DFT results

Ca1 Ga1 Ti1 Zn1 [F-43m] by PBEsol -> V/N 18.7 A^3/atom
zinc silicon nitride [R3m], at a pressure of 15 GPa by r²SCAN+D3(BJ) -> V/N 9.7 A^3/atom
Cs2MoBr5 [P4/mmm] by vdW-DF2 (remark: not the ground state) -> V/N 41.8 A^3/atom
Cd2 Hg2 S1 Se1 Te2 [Cmm2] by Stillinger-Weber (force field) -> V/N 29.9 A^3/atom